{"formula": "Zn8Co4Mg", "sg": "I4/mmm, #139", "xc": "r2SCAN", "interband ε2 (3 eV)": 16, "interband ε2 (5 eV)": 7.0}